Simulation summary

VRhCoIr (Pmmm, no. 47), +1.6% (001) biaxial strain, out-of-plane dimension fixed / PET-OMat-S (machine-learned potential) / energy difference ΔE with respect to the unstrained lattice 11.52 meV atom⁻¹ / half-trace of the in-plane stress tensor (compression negative) 8.550 GPa
Pt<sub>2</sub>TiTeSe<sub>5</sub> (Cm, no. 8), lattice fixed to that of Pt<sub>2</sub>PdTeSe<sub>5</sub> / HSEsol / computed E<sub>gap</sub> 0.0 eV
SnSTe (F-43m, no. 216), lattice fixed to that of ReSTe / PET-OMAD-S (machine-learned potential) / bulk elastic modulus 120 GPa
PtTi<sub>4</sub>Al<sub>5</sub> (P4/m, no. 83), +1.2% [001] uniaxial strain / r2SCAN-L / D(E) averaged from about 0.2 eV below to about 0.2 eV above E<sub>F</sub> 0.585 states/eV per atom / energy difference ΔE with respect to the unstrained lattice 0.403 meV atom⁻¹ / tension-positive uniaxial stress 0.740 GPa